Sc$_{2}$AlB$_{6}$ (space group No. 191) by PBEsol, quasi-harmonic to first order -> α$_{L}$ (directional mean, 300 K, PBEsol) 6.8 ×10⁻⁶ K⁻¹, DFT-PBEsol average linear TEC in the range 300–1000 K 9.1 ×10⁻⁶ K⁻¹, thermodynamic Gruneisen parameter γ$_{th}$ from PBEsol at T = 300 K 1.38, isochoric thermal pressure coefficient at 300 K calculated with the PBEsol functional 3.92 MPa/K
PbIBr (space group No. 62) by r²SCAN+rVV10 -> ε$_{s}$ 59.4
SrCd$_{2}$Sb$_{2}$ (space group No. 164) by G0W0 with spin-orbit coupling -> calculated VBM–CBM gap 0.42 eV
ZrOSe (space group No. 62) by r²SCAN+rVV10 -> magnetization M 0.00 Bohr magnetons per atom
Cs$_{2}$SbAs$_{2}$ (space group No. 12) by r²SCAN+rVV10 -> ρ 4.36 g/cm^3, signed distance to the hull of all other phases (positive above) 90 meV atom⁻¹, E$_{coh}$ per atom 2.57 eV atom⁻¹
LiSr$_{2}$Pd$_{2}$ (space group No. 71) by r2SCAN -> ρ 5.36 g/cm^3, signed distance to the hull of all other phases (positive above) -2 meV atom⁻¹, E$_{coh}$ per atom 3.18 eV atom⁻¹, DOS at the Fermi level 0.38 per eV per atom
Ga$_{5}$Cr$_{3}$O$_{12}$ (space group No. 199) by r²SCAN+U -> conduction-band effective mass 0.71 m_0
Ac2Cu (space group R-3m) by PBE -> ρ 7.98 g/cm^3, signed distance to the hull of all other phases (positive above) 34 meV atom⁻¹, E$_{coh}$ per atom 3.70 eV atom⁻¹, DOS at the Fermi level 1.28 per eV per atom
RbNbMoO$_{6}$ (space group No. 9) by r2SCAN -> mean atomic volume 15.9 Å³/atom
TiPtCu (space group No. 107) by r2SCAN -> rms Fermi velocity 4.04 10⁵ m/s, intermediate plasma frequency ω$_{p}$ normalized to the smallest ω$_{p}$ 1.2
VO(OH) (space group No. 31) by r²SCAN+D4 -> highest magnetic moment on any atom 1.54 μB, saturation magnetization 0.72 T, spin polarization ratio at the Fermi energy (absolute value) 100 %, magnetic energy difference ΔE = E$_{other}$ − E$_{FM}$ (lowest-energy other order) 22 meV per magnetic atom
Tl$_{4}$HgI$_{2}$Br$_{4}$ (space group No. 128) by r²SCAN+rVV10 -> magnetization M 0.00 Bohr magnetons per atom
Ca$_{2}$IrH$_{5}$ (space group No. 107) by r2SCAN -> maximum thickness-extensional electromechanical coupling k_t² 0.4 %, highest longitudinal piezoelectric charge constant 2.4 pC/N, maximum longitudinal piezoelectric stress coefficient 0.24 C/m2, highest e$_{31}$,f of a substrate-clamped film 0.12 C/m2, highest longitudinal piezoelectric g constant 20.3 mV m/N, max. harvester FoM e$_{31}$,f²/ε 0.1 GPa
YAgSe$_{2}$ (space group No. 164) by r²SCAN+rVV10 -> mean atomic volume 23.7 Å³/atom
ZnHfF$_{6}$ (space group No. 12) by r2SCAN -> ε$_{s}$ 6.6
Y$_{2}$CI (space group No. 194) by r2SCAN -> ρ 5.79 g/cm^3, signed distance to the hull of all other phases (positive above) -26 meV atom⁻¹, E$_{coh}$ per atom 5.21 eV atom⁻¹, DOS at the Fermi level 0.57 per eV per atom
NaLi$_{3}$SiO$_{4}$ (space group No. 77) by r2SCAN -> ion-clamped dielectric constant 2.48, wavenumber of the softest optical phonon 36 cm^-1, maximum phonon frequency ω$_{max}$ at Γ (with NAC) 1016 cm^-1, inverse effective dielectric constant (1/ε$_{∞}$ − 1/ε_0) 0.294
Ba$_{3}$Si$_{2}$O$_{4}$Te$_{3}$ (space group No. 160) by r²SCAN with independent particles and HSE06's gap -> independent-particle electronic dielectric constant 4.68, Abbe coefficient 14.8, spread of the absorption onset energy E$_{onset}$ between polarisations 0.16 eV, theoretical maximum solar cell efficiency for a film 500 nm thick 1.1 %, α at λ = 589 nm 0.00 per μm
KOCN (space group No. 166) by HSE06 -> calculated VBM–CBM gap 5.69 eV
Mg$_{2}$SiO$_{4}$ (space group No. 139) by HSE06 -> magnetization M 0.00 Bohr magnetons per atom
Li$_{2}$Mo$_{3}$Ir$_{15}$ (space group No. 166) by PBEsol -> mean atomic volume 13.9 Å³/atom
double perovskite Ba$_{2}$InSbO$_{6}$ by HSE06 -> magnetization M 0.00 Bohr magnetons per atom
Sr2Pd2GeP (space group P-6m2) by r²SCAN+rVV10 -> ρ 5.93 g/cm^3, signed distance to the hull of all other phases (positive above) 42 meV atom⁻¹, E$_{coh}$ per atom 4.31 eV atom⁻¹, DOS at the Fermi level 0.64 per eV per atom
LiAg$_{2}$ (space group No. 164) by PBEsol -> resistivity ρ at 300 K 3.9 μΩ·cm
BaIn$_{2}$Te$_{4}$ (space group No. 82) by perturbation theory for the dielectric response (r²SCAN) -> high-frequency dielectric constant ε$_{∞}$ used in the polaron model 7.28
YIrC (space group No. 123) by LDA -> ρ 10.25 g/cm^3, DOS at the Fermi level 0.39 per eV per atom
CdPo (space group No. 225) by PBEsol -> logarithmically averaged phonon energy ħω_log 4.6 meV, London magnetic penetration depth of the defect-free crystal 58 nm, superconducting coherence length in the clean limit 97 nm, superconducting gap anisotropy on the Fermi surface 69 %, λ⟨ω²⟩ 40 meV²
PtSiS (space group No. 31) by r²SCAN, of the electrons alone, at long wavelengths -> index of refraction (n) 3.699, n$_{max}$ − n$_{min}$ 0.118
RuOsBeO (space group No. 156) by r2SCAN -> ρ 12.59 g/cm^3, signed distance to the hull of all other phases (positive above) 96 meV atom⁻¹, E$_{coh}$ per atom 6.66 eV atom⁻¹, DOS at the Fermi level 0.39 per eV per atom
WSeBr$_{4}$ (space group No. 9) by HSE06 -> calculated smallest valence-to-conduction band separation at the same k-point 1.87 eV
Ti$_{3}$SnC (space group No. 221) by r²SCAN+rVV10 -> magnetization M 0.00 Bohr magnetons per atom
La$_{2}$MgSnO$_{6}$ (space group No. 148) by r2SCAN -> E$_{f}$ -3.06 eV atom⁻¹